DFT-r2SCAN predicts that lead metaborate (Pbcn) has an electronic permittivity of 3.49, a lowest optical vibration at Γ of 28 cm⁻¹ and a highest vibration at Γ, with the longitudinal shift of 1545 cm⁻¹. DFT-r2SCAN gives ZnNaP (P213) an electronic permittivity of 7.87. DFT-r2SCAN predicts that Th2SiP6O21 (P-1) has an electronic permittivity of 2.63, a lowest optical vibration at Γ of 61 cm⁻¹ and a highest vibration at Γ, with the longitudinal shift of 1267 cm⁻¹. DFT-r2SCAN gives Ni3Rb2Se4 (Fmmm) an electronic permittivity of 7.22. DFT-HSE06 predicts that CsLi2Sb (Fm-3m) has an electronic permittivity of 8.22, a lowest optical vibration at Γ of 60 cm⁻¹ and a highest vibration at Γ, with the longitudinal shift of 224 cm⁻¹. DFT-r2SCAN predicts that SnLiP (R-3m) has an electronic permittivity of 10.55, a lowest optical vibration of 38 cm⁻¹, a highest vibration at Γ, with the longitudinal shift of 330 cm⁻¹ and a frequency of Li in step with its own copies of 182 cm⁻¹. DFT-HSE06 gives La4O5Te (P-3m1) an electronic permittivity of 5.04, a lowest optical vibration of 59 cm⁻¹ and a top vibration frequency of 528 cm⁻¹. DFT-r2SCAN predicts that RbTiF5 (Pmmn) has an electronic permittivity of 2.33, a lowest optical vibration at Γ of 41 cm⁻¹, a highest vibration at Γ, with the longitudinal shift of 758 cm⁻¹, a lowest polar vibration of 67 cm⁻¹ and a static birefringence of 4.35.